chlorinated α-Al2O3(0001), with 5.1 terminal Cl and 5.1 bridging OH per nm², reaction O-H* + SiH2(NEt2)2 → O-SiH2(NEt2)* + HNEt2 (first ligand exchange), 1.37 nm² cell by ωB97M-V//r2SCAN+rVV10 (remark: r2SCAN+rVV10 missed its lab check on barriers) -> forward activation energy, maximum minimum-to-transition-state rise 2.27 eV, saddle-point energy relative to the separated reactants 0.29 eV, reverse barrier from an intermediate 2.44 eV